Computed values

[ωB97M-V//ωB97X-D3(BJ)] gaseous RuHF2⁺, cation of: difluorohydridoruthenium: ground-state 2S + 1 value = 3
[rev-vdW-DF2//r2SCAN+rVV10] F-containing a-HfO2 with 1.7 HF/nm² adsorbed (rearranged structure), reaction HF(g) → HF(surface, split or whole), 1.20 nm^2 surface supercell (remark: not checked against measurements; a rebuilt layer, which a real surface needn't reach; one patch of a glass that a learned potential made): integral reaction energy at this coverage, averaged from zero coverage = -1.21 eV, average reaction energy from 0.8 per nm² to this coverage = -1.33 eV
[ωB97M-V//r2SCAN+rVV10] β-Si3N4(0001) with 6.0 OH and 6.0 NH per nm², reaction Ru(PhEt)(Et-chd) → Ru(PhEt)* + Et-chd (Ru(PhEt)(Et-chd) = (1-ethyl-1,4-cyclohexadiene)(ethylbenzene)ruthenium), 1.50 nm² cell (remark: r2SCAN+rVV10 missed its lab check on barriers; a lower path may exist; from a constrained structure, not a true saddle; the slab has a lower form): activation barrier from the adsorbed state = 2.73 eV, apparent barrier (transition state vs. separated reactants) = 1.71 eV
[HSE06 on r2SCAN geometries] amorphous In-Ga-Zn oxide (In:Ga:Zn = 4:1:1), In atom (bonded to 5 O at 2.06 to 2.24 Å), defect-free, quenched sample 1 (remark: such values missed their lab check, which had only other elements; a learned potential made the glass): ¹¹⁵In NQCC (C_Q) = 298 MHz
[r2SCAN+rVV10] otherwise H-terminated Ge(110), reaction NH3(g) → NH2* + H* (dissociative adsorption) at two bonded surface atoms (bare Ge and bare Ge), periodic surface cell, 1.36 nm² (remark: this method missed its lab check on barriers): activation energy from the adsorbed state = 1.49 eV, apparent activation energy (TS relative to the separated reactants) = 0.29 eV, reverse activation energy = 1.49 eV
[HSE06 hybrid DFT] o-phase Hf0.5Zr0.5O2(100) on an amorphous SiO2 layer, O atom (bonded to 1 Zr at 1.94 Å and 1 Hf at 1.94 Å with an angle of 117°; 0.4 Å into the orthorhombic Hf0.5Zr0.5O2 from the interface) in a stack (remark: one small model of the interface; the alloy is an ordered stand-in): ground-state IAO charge of O = -0.70 e
[ωB97M-V//ωB97X-D3(BJ)] gas-phase dissociation ZrCl3(OPh) → ZrCl3 + OPh (remark: not checked against measurements): bond dissociation energy D_0 = 4.18 eV
[ωB97M-V//ωB97X-D3(BJ)] gas-phase silylation Ru(EtCp)(dmpd) + SiH4 → Ru(SiH3)(dmpd) + EtCpH, EtCpH: 1-ethylcyclopentadiene, dmpd: 2,4-dimethylpentadienyl (remark: not checked against measurements; the saddle lies below the separated products; part of the path wasn't followed, so the barrier may be higher): enthalpy of the singlet transition state relative to the separated reactants at 298 K = 136.4 kJ/mol
[r2SCAN+rVV10] atomic O adsorbed on a-SiO2 with 4.1 OH nm⁻², coverage of 0.69 nm⁻² (remark: distant slab atoms move, so it may depend on the cell's size; one small patch, and a learned potential made the glass; the surface is metastable, as it has a lower form; a bond of the surface opens): surface distortion energy = 3.34 eV, adsorbate-slab interaction energy, excluding deformation energies = -5.19 eV, non-local dispersion part of the adsorption energy = -0.08 eV, change in zero-point energy upon adsorption = 0.10 eV, maximum adsorbate vibrational wavenumber (harmonic approximation) = 992 cm-1
[HSE06 (partly with r2SCAN force constants) + T-matrix and Boltzmann transport] zinc-blende BP [F-43m], Cl on P's site, charge +2, no free-carrier scattering, 1e20 defects/cm³ (remark: the same calculation in r2SCAN missed its lab check on dopants that give free carriers; from a small supercell, whose images affect the defect strongly): lattice thermal conductivity (T = 300 K, boundary mean free path Λb = 20 nm) = 28.1 W/m-K, lattice thermal conductivity (T = 300 K, boundary mean free path Λb = 100 nm) = 63.1 W/m-K, lattice thermal conductivity (T = 300 K, boundary mean free path Λb = 1000 nm) = 104 W/m-K
[B3LYP-D4/C-PCM with no outer waters] aqueous [Sb(C2H6O7P2)(OH)(H2O)], seesaw, singlet, ligand bound by 2 phosphoryl O, protonated at alcohol O and phosphoryl O ×2; ligand, in any protonation state: 1-hydroxyethane-1,1-diphosphonate: shortest bond length from Sb to the ligand's phosphoryl O = 2.065 Å, longest bond length from Sb to the ligand's phosphoryl O = 2.122 Å, r(Sb-OH) = 2.021 Å, Sb–O(water) bond distance = 2.433 Å
[PBEsol on HSE06 geometries] Si, Cl_Si defect, charge +2, spin 1/2, about C2v symmetry, nucleus: Si with 4 Si at 2.35 to 2.36 Å, 3.89 Å from the atom with the most spin, mean of 2 alike (remark: another electronic state than HSE06's): site spin magnetisation (Voronoi-cell integration) = 0.002 electrons
[rev-vdW-DF2//PBE0-D3(BJ)] gas-phase reaction BH2N(C(CH3)(NCH(CH3)2))(CH(CH3)2) → CH3CH(CH3)NC(CH3)NC(CH3)CH3 + BH3 (remark: the same calculation in ωB97M-V missed its lab check on main-group barriers; the saddle lies below the separated products): activation enthalpy ΔH‡ at 298 K, one step = 102.7 kJ/mol
[ωB97M-V/SMD//B3LYP-D4] OH⁻-induced rupture of the Si–Si bond in the model SiGe cluster SiH(GeH3)(SiH3)-SiH3 in water, 3 extra explicit H2O, [etchant] = 1 M, associative pathway (remark: this method missed its lab check; the change with temperature is unreliable): effective activation Gibbs energy at 80 °C (maximum rise above the lowest preceding minimum, reactants included) = 70.7 kJ/mol, common logarithm of the transition-state theory (TST) rate per bond per second in 1 molar etchant at 80 °C = 2.4
[rev-vdW-DF2] 5-layer stack of BN in Ab Bc Ca Bc Ca stacking, stacking notation starts at the bottom, capitals mark anions (remark: not checked against measurements): interlayer distance between the facing atomic planes of layers 1 and 2 from the bottom = 3.272 Å, interlayer distance between the facing atomic planes of layers 2 and 3 from the bottom = 3.261 Å, interlayer distance between the facing atomic planes of layers 3 and 4 from the bottom = 3.258 Å, interlayer distance between the facing atomic planes of layers 4 and 5 from the bottom = 3.269 Å
[HSE06-D3(BJ)//r2SCAN+rVV10] clean GaAs(001) with the β2(2×4) reconstruction, reaction SiH4(g) → SiH3* + H* (dissociative adsorption; SiH3 goes to the As atom and H to the Ga atom) at a threefold atom at the trench's edge and the dimer atom that it bears (bare Ga and bare As), periodic surface cell, 2.55 nm² (remark: not checked against measurements): binding energy before reaction (negative if bound) = -0.47 eV, reaction energy relative to the separated reactants = -0.86 eV